diamond cubic silicon, C-N pair (C_Si–N_i), charge 0, spin 1/2, about C1 symmetry, nucleus: C with 4 Si at 1.91 to 2.01 Å, part of the defect, 1.91 Å from the atom with the most spin; r2SCAN on HSE06 geometries; spin density integrated over the atom's Voronoi cell 0.032 electrons